Task: estimate the r²SCAN result for orthorhombic Ga₃RhLa₂ (space group #69).
Answer: volume-normalized absorption cross section of a small nanosphere in water (400–700 nm) 21 μm²/μm³ and volume-normalized absorption cross section of a small nanosphere in water (700–1350 nm) 6.6 μm²/μm³

Task: estimate the r²SCAN result for cubic Zn₂Ge (space group #225).
Answer: heat of formation 0.08 eV/atom

Q: What does r2SCAN+rVV10 give for orthorhombic HgNa₂Te₂ (space group #72)?
A: The mean atomic volume is 30.5 Å³ per atom.

Q: What does r²SCAN give for SrPdIrO6 (space group P-31c)?
A: The Neel temperature is 68 K, the MFA critical temperature Tc is 85 K, the TCW is 27 K, the magnon bandwidth is 19 meV and the largest spin-wave velocity is 4.6 km/s.

Task: estimate the r2SCAN+rVV10 result for monoclinic Bi₃Pt₂Sb (space group #4).
Answer: computed band gap Eg 0.00 eV

Q: What does r²SCAN give for orthorhombic Ga₃Zn₅Ca₂ (space group #72)?
A: The occupation n_3d per Zn atom is 10, the occupied Zn 3d band center relative to the Fermi level is -7.50 eV, the occupation n_4s per Ga atom is 1.6, the occupied Ga 4s band center relative to the Fermi level is -6.41 eV, the occupation n_4p per Ga atom is 3.4 and the occupied Ga 4p band center relative to the Fermi level is -2.52 eV.

Q: What does r²SCAN give for monoclinic Sn₄Pd₄Sr₃ (space group #12)?
A: The volume-normalized absorption cross section of a small nanosphere in water (400–700 nm) is 31 μm²/μm³ and the volume-normalized absorption cross section of a small nanosphere in water (700–1350 nm) is 8.5 μm²/μm³.

Q: What does r²SCAN give for Ba2Mg6Au3 (space group P-62m)?
A: The ħω_p (intraband, unscreened) is 3.88 eV, the smallest eigenvalue of the unscreened plasma frequency tensor is 3.49 eV, the first (lowest) plasmon energy is 8.91 eV, the LSPR quality factor −ε′/ε″ (λ = 633 nm) is 1.5, the solar absorptivity of the opaque material is 25 % and the VLT (10 nm film) is 38 %.